Calculations on Y3O4Br (space group Cmcm) with DFT-HSE06 yield a theoretical smallest direct gap of 5.78 eV and a theoretical E_gap with SO coupling of 5.77 eV.

Calculations on the (112) face of TiFePt2 (space group I4/mmm) with DFT-r2SCAN yield a vacuum work function of 4.6 eV.

Calculations on Zr5SnSb3 (space group P63/mcm) with DFT-r2SCAN yield a magnetic moment of 0.0 μB per atom.

With band alignment (HSE06, as a correction to r2SCAN+rVV10), we obtain for the (001) face of RbCuZrTe3 (space group P21/m) (remark: about 2.5 eV more on a face of like energy) a HSE06 conduction band offset relative to InP for the most stable surface of -0.31 eV.

With DFT-PBEsol, we obtain for Cu2MgSiTe4 (space group I-42m) a magnetic moment of 0.0 μB per atom.

With DFT-r2SCAN, we obtain for the (0001) face of Hf2Ni3Si (space group R-3m) (nonmagnetic calculation) an E_surf of 2.2 J/m².

With DFT-r2SCAN, we obtain for the (111) face of L12 CrNi3 (space group Pm-3m) a r²SCAN adsorption energy of H2O of -0.80 eV, a r²SCAN adsorption energy of NH3 of -1.21 eV and a H2O adsorption energy minus NH3 adsorption energy with the r2SCAN meta-GGA functional of 0.406 eV.

With DFT-r2SCAN, we obtain for a Va_O^0 center in scheelite-type NaTcO4 (space group I41/a) a total magnetic moment change ΔM upon vacancy formation of 0.00 μB.

Calculations on CrRh7 (space group Fm-3m) with DFT-r2SCAN yield an elongation of the Wulff polyhedron of 1, a flatness of the equilibrium crystal shape of 1, a relative area of the most exposed facet family in the Wulff construction of 59 %, an average surface energy γ_avg of the Wulff particle of 2.362 J/m², an E_f of a 5 nm nanoparticle of 0.167 eV atom⁻¹ and a sphericity of the Wulff shape of 0.94.

Calculations on ScCuIn2 (space group Cmcm) with DFT-r2SCAN yield an average volume per atom of 20 Å³ per atom.

With DFT-r2SCAN, we obtain for Sm8Pd7PbSb16 (space group I-4m2) a bulk elastic modulus of 74 GPa.

Calculations on ZrGe3 (space group Cmcm) with r2SCAN+rVV10 yield a crystal density of 7.06 g/cm^3, an E_hull (compound itself excluded from the hull) of 90 meV atom⁻¹, a cohesive energy of the solid of 4.95 eV atom⁻¹ and a DOS at the Fermi level of 0.25 per eV per atom.